| compound | space group | case | method | remark | result |
|---|---|---|---|---|---|
| H interstitial in amorphous In-Ga-Sn-O (In:Ga:Sn = 4:1:1) | - | model 3 (155 atoms/cell) | DD-PBE0 + transition-state theory with r2SCAN prefactors | a learned potential made the glass; the activation energy is too high, to judge by measurements on In-Ga-Zn oxides; the highest saddle's energy is only estimated | log10 D (cm²/s) at 100 °C, q = +1 -19.0; log10 D (cm²/s) at 200 °C, q = +1 -15.3; log10 D (cm²/s) at 300 °C, q = +1 -12.9; log10 D (cm²/s) at 400 °C, q = +1 -11.2 |
| α-Al2O3 | R-3c | Se on O's site, charge +1, spin 1/2, about C2 symmetry | DD-PBE0 on HSE06 geometries | this charge is never the stable one | total spin population on the Al atoms 0.05 electrons; total spin population on the O atoms 0.33 electrons; total spin population on the Se atoms 0.62 electrons |